Simulation summary

Within rev-vdW-DF2, molybdenum substituted for one titanium atom lying 1.3 Å beneath the aluminum-terminated (110) surface of gamma TiAl (planes indexed using the cell with four atoms) is found to have a Mo height above the topmost atoms of the clean surface of -1.41 Å, an off-center displacement of Mo of 0.10 Å, a shortest d(Mo–Ti) of 2.72 Å, a shortest d(Mo–Al) of 2.77 Å, a Bader charge of the molybdenum atom of -1.27 e and a maximum host-atom displacement of 0.08 Å.

A B substitutional on N in wurtzite aluminium nitride (charge state -2, free-carrier scattering neglected, defect concentration 1 × 10²⁰ cm⁻³, T = 300 K, RTA) was studied in r²SCAN + T-matrix and Boltzmann transport (remark: this method missed its lab check on dopants that give free carriers; the defect's scattering is probably a little low; the change in the bonds probably reaches beyond the atoms calculated), where its frequency below which phonons contribute 50% of κ<sub>L</sub> equals 4.4 THz and its cutoff phonon mean free path for 50% accumulation of κ<sub>lat</sub> equals 260 nm.

RuAl [Pm-3m] (in biaxial tension in (100), equal strains in the plane, free along its normal) was studied in DFT-r2SCAN (remark: run without spin, though a magnetic state lies lower at the highest stress; past the first instability in r2SCAN), where its in-plane Cauchy stress (σ<sub>1</sub> + σ<sub>2</sub>)/2 under 12% biaxial strain equals 30.2 GPa, its in-plane Cauchy stress (σ<sub>1</sub> + σ<sub>2</sub>)/2 under 14% biaxial strain equals 32.2 GPa, its in-plane Cauchy stress (σ<sub>1</sub> + σ<sub>2</sub>)/2 under 16% biaxial strain equals 33.4 GPa and its in-plane Cauchy stress (σ<sub>1</sub> + σ<sub>2</sub>)/2 under 18% biaxial strain equals 32.6 GPa.

An O atom (in MoO2; bonded to Mo) of the adsorbed product of the step MoO2Cl* → MoO2* + Cl* (earlier: MoO2Cl2 dissociates at its bond to Cl) on bare anatase TiO2(101) (coverage 0.86 per nm²) was studied in r²SCAN on r²SCAN+rVV10 geometries (remark: the product may have lower forms), where its atoms-in-molecules (AIM) charge on O in the ground state equals -0.76 e, its Bader charge of O with the core hole (hole charge included) equals -0.48 e and its change in adsorbate Bader electron population from the ground state to the core-hole state (overestimates electron transfer) equals 0.50.

Within HSE06//r²SCAN+rVV10, initially bare amorphous HfO2, after adsorbing 10.0 HF per nm² (1.20 nm² cell) (remark: a rebuilt layer, which a real surface needn't reach; one patch of a glass that a learned potential made) is found to have a valence band edge of the top half of the slab, referenced to the vacuum level of -7.78 eV and an E<sub>LUMO</sub> − E<sub>vac</sub> for the upper half of the slab of -2.28 eV.

Within ωB97X-D3(BJ), gaseous MoCl4(OiPr)⁺ (singlet, cation of: tetrachloro(isopropoxo)molybdenum) (remark: the ion is at best metastable) is found to have a Hirshfeld partial charge on molybdenum of 0.83 e, a lowest net atomic charge on Cl from Hirshfeld population analysis of -0.04 e, a most positive Hirshfeld charge on a single Cl atom of 0.03 e and a Hirshfeld (stockholder) charge of the isopropoxy moiety of 0.22 e.

Within rev-vdW-DF2, a complex of two neighboring same-plane Se vacancies in a suspended monolayer of puckered GeSe (remark: the same atoms are lower as another defect; such values missed their lab check) is found to have a (+/0) defect level above the top of the valence band of -0.18 eV, a (+/0) defect level below the bottom of the conduction band of 1.36 eV and a position of the +1/0 defect transition level relative to E<sub>vac</sub> of -4.89 eV.

Within r²SCAN + spin-orbit coupling, Ca3Hg2 [P4/mbm] (r2SCAN structure) is found to have a (ρ₀λ)_a, constant mean free path of 23.4 ×10⁻¹⁶ Ω m², a resistivity–mean free path product for transport along c, constant-λ approximation of 18.3 ×10⁻¹⁶ Ω m² and a product of bulk resistivity and electron mean free path ρ<sub>0λ</sub> (constant λ, conductivity averaged over directions) of 21.4 ×10⁻¹⁶ Ω m².